HSE gives a neutral oxygen monovacancy in PbSrGeO4 (space group No. 19) (O-rich regime) an energy of formation of 3.67 eV.

HSE gives BiNaO2 (space group No. 15) a theoretical smallest direct gap of 1.84 eV.